## K2CuSb in Cmcm, temperature: 300, doping: 18
a constant relaxation time in r2SCAN with spin-orbit coupling results
Seebeck coefficient with 10¹⁸ electrons per cm³ at 300 K from the bands alone: -410 μV/K
Seebeck coefficient with 10¹⁸ holes per cm³ at 300 K from the bands alone: 575 μV/K